Formula, Space group, expt., Method, Remark, Formation energy [eV/atom]
IN₃Na₂, "P4/mbm, tetragonal", -, GGA-PBEsol, -, -0.5
PdPtSb, "F-43m, cubic", -, GGA-PBEsol, -, -0.2
LuGa2N3, Imm2, -, revTPSS, doubtful: it includes the strain energy of another functional's geometry, -0.8
TaMo5Rh2, P-4m2, -, MACE-MPA-0 (machine-learned potential), -, -0.1
Pt5InAs, P4/mmm, -, AM05, -, -0.4
SeTi₃, "Cmcm, orthorhombic", -, HSE06, -, -0.7
Cu₅In, "C2/m, monoclinic", -, mBEEF, doubtful: it includes the strain energy of another functional's geometry, 0.0
MoMnIrNi, Pmmm, -, MACE-MPA-0 (machine-learned potential), -, -0.2
Mo₂N₂TiZr, "Pm, monoclinic", -, WC, doubtful: it includes the strain energy of another functional's geometry, -1.1
CdO₆PbSb₂, "R3, rhombohedral", -, GGA-PBEsol, -, -1.1
S₂Te₃Zn₅, "I-4m2, tetragonal", -, SCAN+rVV10, -, -0.6
NbTa₂W₃, "Amm2, orthorhombic", -, HSE06, doubtful: it includes the strain energy of another functional's geometry, -0.1
Fr2SnCl4, I4/mmm, -, HSE06, -, -1.6
I₄K₂RbTl, "P2/m, monoclinic", -, GGA-PBEsol, -, -1.4
CdHgMgTe₃, "Imm2, orthorhombic", -, GGA-PBEsol, -, -0.4
Cu₃S₂Tl, "C2/m, monoclinic", "formation enthalpy -0.2519 eV/atom (298 K, EMF)", r²SCAN, -, -0.3